DFT results

- B1 magnesium oxide, Mg-site Li next to Mg-site Na (Li_Mg–Na_Mg), charge -1, spin 1/2, about Cs symmetry, nucleus: Na with 6 O at 2.20 to 2.26 Å, part of the defect, 2.26 Å from the atom with the most spin: DD-PBE0 on HSE06 geometries (remark: HSE06, which gave the structure, may spread the hole too far) CQ(²³Na) 3.17 MHz, Voronoi spin population of the atom 0.002 electrons